Simulation summary

compound  symmetry  theory  mean bond length between the Sn site and its 6 nearest neighbours [angstrom]
In<sub>2</sub>SnSe<sub>3</sub>  P2<sub>1</sub>/m  rev-vdW-DF2  3.025
SnTeSe4  C2/m  r2SCAN+D3(BJ)  2.727
SnPt<sub>2</sub>SSe<sub>5</sub>  Cm  r2SCAN+D3(BJ)  2.655
Sn<sub>6</sub>SSe<sub>2</sub>Te<sub>3</sub>  C2/m  DFT-r2SCAN  3.081
SnGe2Br6  C2/m  r2SCAN+rVV10  2.976
Zr<sub>6</sub>Sn<sub>3</sub>N<sub>2</sub>  C2/m  DFT-r2SCAN  3.093
Sn2InTe4  P2/m  DFT-r2SCAN  3.083
Ge2ZrSnO6  Pm  DFT-HSE06  2.086
Sn<sub>7</sub>S<sub>5</sub>Se<sub>2</sub>  C2/m  DFT-r2SCAN  2.936
Sn<sub>2</sub>Zr<sub>2</sub>Se<sub>7</sub>Te  Pm  r2SCAN+D3(BJ)  2.761
HfSnS4  C2/m  r2SCAN+D3(BJ)  2.566
SnBi<sub>4</sub>S<sub>7</sub>  Cm  r2SCAN+rVV10  2.868
SnVPt<sub>2</sub>Se<sub>8</sub>  P2/m  r2SCAN+rVV10  2.678
Ba<sub>4</sub>Sn<sub>2</sub>SO<sub>7</sub>  C2/m  DFT-r2SCAN  2.156
Sn<sub>3</sub>TiTe<sub>8</sub>  C2/m  rev-vdW-DF2  3.025
HfSnSe<sub>2</sub>Te<sub>2</sub>  Cm  r2SCAN+D3(BJ)  2.847